1. cubic gallium(III) nitride, +1.2% (110) biaxial strain: PBEsol+D3(BJ) softest optical mode frequency at q = 0 (negative if unstable) 529.8 cm⁻¹, average ε_∞ 6.019, polarization-averaged long-wavelength refractive index 2.453; vs measured: unstrained GaN (zinc blende, F-43m): electronic permittivity = 5.35 (single crystal, 300 K); unstrained GaN (zincblende, F-43m): refractive index = 2.3 (at 1550 nm)
2. Sr₅CaO₆ (C2/m): MACE-MPA-0 (machine-learned potential) softest optical mode frequency at q = 0 (negative if unstable) 105.2 cm⁻¹
3. Pd₄InGaAl₄ (C2/m), -3% [001] uniaxial strain, lateral dimensions fixed: CHGNet 0.3.0 (machine-learned potential) (remark: doubtful: it relaxed to a cell whose proportions differ from the given one's by over 8%) softest optical mode frequency at q = 0 (negative if unstable) 23.97 cm⁻¹
4. Nb₂Cr₃Mo (R3̄m): HSE06 hybrid DFT softest optical mode frequency at q = 0 (negative if unstable) 163.7 cm⁻¹
5. MgTiAuZn (F4̄3m): PET-OMat-S (machine-learned potential) softest optical mode frequency at q = 0 (negative if unstable) 96.25 cm⁻¹
6. Sr₂CuInO₃S (P4/nmm), (001)-plane biaxial strain: +1.6%, cell clamped out of plane: HSE06 hybrid DFT softest optical mode frequency at q = 0 (negative if unstable) -68.90 cm⁻¹
7. AuIn3Sb2Te2 (P-4m2): r2SCAN meta-GGA softest optical mode frequency at q = 0 (negative if unstable) 17.93 cm⁻¹
8. InAsS₃ (C2/m): r2SCAN+D3(BJ) softest optical mode frequency at q = 0 (negative if unstable) -128.0 cm⁻¹